First-principles data

Compound & Symmetry & Case & Functional & Heat of formation [eV per atom] \\
\hline
BaGaSbO & Pmn2$_{1}$ & no spin & r²SCAN & -1.66 \\
Ca2SnO4 & Pbam & - & r²SCAN+rVV10 & -2.80 \\
Na$_{5}$Bi$_{4}$ & I4/mmm & - & r²SCAN+rVV10 & -0.34 \\
monoclinic YNiO$_{3}$ & - & - & r²SCAN+U & -2.51 \\